Crystal  Case  Functional  Remark  Result
V_O + 2 F near the a-HfO2/a-InGa3Zn2O8 interface  within non-crystalline HfO2, 0.1 Å from interface no. 2  HISS  one site in one model; a metastable level in HSE06; includes a wider rearrangement of the stack; the same calculation in HSE06 missed its lab check  (+2/+1) charge transition level above the a-InGa3Zn2O8 VBM 1.73 eV; (+1/0) charge transition level above the a-InGa3Zn2O8 VBM 1.50 eV
O-vacancy defect near the interface of an amorphous Al2O3 film on amorphous InGa3Zn2O8  mixed Al/Ga/Zn coordination (1/1/1), 0.3 Å inside a-InGa3Zn2O8 from interface 1  HISS  one site in one model; one charge is only metastable; the glass itself may hold the carrier; includes a wider rearrangement of the stack; not converged with the cell's size; a lower structure may be missing; the same calculation in HSE06 missed its lab check  (+2/+1) charge transition level above the a-InGa3Zn2O8 VBM 4.44 eV